Computed values

We ran PBEsol on the TiW₂ (100) surface (space group Fmmm) (d_slab = 6.3 Å) and found that its ⟨dNN⟩ is 2.602 angstrom, its distance between the top and bottom atomic planes of the slab is 4.817 angstrom and its shortest interatomic distance d_min is 2.577 angstrom.
When the AlRhCo₂ (110) surface (space group Pmmm) (d_slab = 8.4 Å) is calculated with PBEsol, the ⟨dNN⟩ is 2.489 angstrom, the distance between the top and bottom atomic planes of the slab is 6.812 angstrom and the shortest interatomic distance d_min is 2.447 angstrom.
When the (010) surface of GeSiN2O (space group Cc) (8.5 Å film) is calculated with PBE, the ⟨dNN⟩ is 1.694 angstrom, the distance between the top and bottom atomic planes of the slab is 7.191 angstrom and the shortest interatomic distance d_min is 1.623 angstrom.
We ran PBEsol on the HfZr₃ (0001) surface (space group P6₃/mmc) (d_slab = 7.6 Å) and found that its ⟨dNN⟩ is 3.055 angstrom, its distance between the top and bottom atomic planes of the slab is 4.911 angstrom and its shortest interatomic distance d_min is 3.046 angstrom.
When the HfTiGe₂Si₂ (110) surface (space group F222) (d_slab = 8.6 Å) is calculated with r²SCAN, the ⟨dNN⟩ is 2.530 angstrom, the distance between the top and bottom atomic planes of the slab is 8.054 angstrom and the shortest interatomic distance d_min is 2.401 angstrom.
We ran PBE on the (010) surface of VPtNi (space group Imm2) (3.7 Å film) and found that its ⟨dNN⟩ is 2.426 angstrom, its distance between the top and bottom atomic planes of the slab is 1.858 angstrom and its shortest interatomic distance d_min is 2.373 angstrom.
When a sheet of gamma-GaSe (space group R3m) (2 layers) is calculated with PBE+D3(BJ), the ⟨dNN⟩ is 2.468 angstrom, the separation of the outermost nuclei along the surface normal is 12.79 angstrom and the mean interlayer distance is 7.962 angstrom.
When the SnGeSSe (112̄0) surface (space group R3m) (d_slab = 8.0 Å) is calculated with r²SCAN, the ⟨dNN⟩ is 2.550 angstrom, the distance between the top and bottom atomic planes of the slab is 6.337 angstrom and the shortest interatomic distance d_min is 2.506 angstrom.
We ran PBE on the FeCoSi₄ (112̄0) surface (space group R3̄m) (d_slab = 5.7 Å) (remark: doubtful) and found that its ⟨dNN⟩ is 2.290 angstrom, its distance between the top and bottom atomic planes of the slab is 3.931 angstrom and its shortest interatomic distance d_min is 2.260 angstrom.
We ran PBEsol on the HgZnSSe (112̄0) surface (space group P3m1) (d_slab = 6.1 Å) and found that its ⟨dNN⟩ is 2.382 angstrom, its distance between the top and bottom atomic planes of the slab is 4.744 angstrom and its shortest interatomic distance d_min is 2.248 angstrom.
We ran PBEsol on the PbSi₂Ge₃ (010) surface (space group Imm2) (d_slab = 18.3 Å) and found that its ⟨dNN⟩ is 2.459 angstrom, its distance between the top and bottom atomic planes of the slab is 17.59 angstrom and its shortest interatomic distance d_min is 2.377 angstrom.
When the ScTaO₄ (100) surface (space group I4̄m2) (d_slab = 5.9 Å) is calculated with r²SCAN, the ⟨dNN⟩ is 1.935 angstrom, the distance between the top and bottom atomic planes of the slab is 4.998 angstrom and the shortest interatomic distance d_min is 1.836 angstrom.
We ran PBEsol on the HfMoAs₄ (010) surface (space group Cm) (d_slab = 10.1 Å) and found that its ⟨dNN⟩ is 2.551 angstrom, its distance between the top and bottom atomic planes of the slab is 8.626 angstrom and its shortest interatomic distance d_min is 2.448 angstrom.
When the Ta₂W₂CN₃ (100) surface (space group Imm2) (d_slab = 5.8 Å) is calculated with r²SCAN, the ⟨dNN⟩ is 2.096 angstrom, the distance between the top and bottom atomic planes of the slab is 4.221 angstrom and the shortest interatomic distance d_min is 2.013 angstrom.
We ran PBEsol on the (110) surface of HfCoSi (space group F-43m) (4.0 Å film) and found that its ⟨dNN⟩ is 2.278 angstrom, its distance between the top and bottom atomic planes of the slab is 2.229 angstrom and its shortest interatomic distance d_min is 2.259 angstrom.
We ran PBE on the YIrCoSi₂ (100) surface (space group I4̄m2) (d_slab = 6.0 Å) and found that its ⟨dNN⟩ is 2.446 angstrom, its distance between the top and bottom atomic planes of the slab is 4.175 angstrom and its shortest interatomic distance d_min is 2.274 angstrom.
We ran rev-vdW-DF2 on a sheet of NiV2O6 (space group C2/m) (1 layer) and found that its ⟨dNN⟩ is 1.731 angstrom, its separation of the outermost nuclei along the surface normal is 6.083 angstrom, its a-axis lattice constant is 3.087 angstrom and its unit-cell parameter b is 9.577 angstrom.
We ran PBEsol on the Pt₂SeTe₃ (010) surface (space group Cm) (d_slab = 6.0 Å) and found that its ⟨dNN⟩ is 2.556 angstrom, its distance between the top and bottom atomic planes of the slab is 3.910 angstrom and its shortest interatomic distance d_min is 2.438 angstrom.
When the HfTiN (010) surface (space group Cmmm) (d_slab = 11.2 Å) is calculated with PBEsol, the ⟨dNN⟩ is 2.114 angstrom, the distance between the top and bottom atomic planes of the slab is 10.34 angstrom and the shortest interatomic distance d_min is 2.068 angstrom.
When the (010) surface of Ag2ZnSnO4 (space group C2/m) (6.4 Å film) is calculated with PBE, the ⟨dNN⟩ is 2.034 angstrom, the distance between the top and bottom atomic planes of the slab is 5.098 angstrom and the shortest interatomic distance d_min is 1.961 angstrom.
When the In₂TeSe (110) surface (space group P4/mmm) (d_slab = 9.2 Å) is calculated with PBE, the ⟨dNN⟩ is 2.920 angstrom, the distance between the top and bottom atomic planes of the slab is 6.815 angstrom and the shortest interatomic distance d_min is 2.653 angstrom.
When the fcc Cu (110) surface (d_slab = 6.3 Å) is calculated with PBEsol, the ⟨dNN⟩ is 2.456 angstrom, the distance between the top and bottom atomic planes of the slab is 4.887 angstrom and the shortest interatomic distance d_min is 2.444 angstrom.
When the MgCdZn₂O₄ (010) surface (space group Amm2) (d_slab = 7.9 Å) is calculated with r²SCAN, the ⟨dNN⟩ is 1.910 angstrom, the distance between the top and bottom atomic planes of the slab is 6.917 angstrom and the shortest interatomic distance d_min is 1.867 angstrom.
When the FePdAs₂Se₂ (100) surface (space group P2₁) (d_slab = 11.7 Å) is calculated with PBEsol (remark: doubtful), the ⟨dNN⟩ is 2.322 angstrom, the distance between the top and bottom atomic planes of the slab is 10.10 angstrom and the shortest interatomic distance d_min is 2.239 angstrom.